[DFT-r2SCAN] Pd7Sb (Fm-3m): formation energy per atom = -0.24 eV/atom
[vdW-DF-cx] Li2AlIrO4 (P2/m), under biaxial strain of +2% in the (100) plane, other dimensions fixed: strain-induced change in total energy = 9.132 meV/atom, average in-plane stress (σ_xx + σ_yy)/2 (tensile > 0) = 7.752 GPa